Simulation summary

Within r²SCAN+rVV10, Ca2GeI6 [P-31m] is found to have a mean Bader effective charge QB of Ca of 1.51 e, a mean Bader effective charge QB of Ge of 0.77 e and a mean Bader effective charge QB of I of -0.63 e.
Within r2SCAN, tetragonal Ti5Mn4Ir [P4/mmm] is found to have a mean Bader effective charge QB of Ti of 1.21 e, a mean Bader effective charge QB of Mn of -1.10 e and a mean Bader effective charge QB of Ir of -1.66 e.